Simulation summary

At the r2SCAN+D4 level, the (11̄1) VS₂I₂ surface [P1̄, No. 2] shows a surface energy per unit area of 0.2 J m-2. At the DFT (r2SCAN) level, the (102) surface of Fe11Si5 [I4/mmm] shows an E_vac − EF of 4.7 eV. At the DFT (r2SCAN) level, CaGeF₆ [Fm3̄m, No. 225] shows a shear modulus of 27 GPa and a Young's modulus of elasticity of 72 GPa. According to DFT (r2SCAN), L12 TiZn₃ [Pm3̄m, No. 221] has a volumetric mass density of 6.92 g cm⁻³, an energy above the convex hull of competing phases of 1 meV/atom, a crystal binding energy relative to isolated atoms of 2.49 eV/atom and a DOS(EF) of 0.62 per eV per atom. According to DFT (r2SCAN), Ga₂GeSe [I4̄2d, No. 122] has a formation energy of -0.4 eV/atom. At the r2SCAN+U level, MgVO₃ [Cmcm, No. 63] (remark: the magnetic order is undecided) shows a net magnetic moment μ of 0.0 μB per atom. At the DFT (r2SCAN) level, the (0001) rhombohedral Bi surface [R3̄m, No. 166] shows an E_vac − EF of 4.0 eV. Experiment gives Bi (R-3m) a work function of 4.17 eV (contact potential). At the DFT (r2SCAN) level, the (101̄) LiBaBS₃ surface [P2₁/c, No. 14] shows an E_vac − E_VBM of 4.9 eV.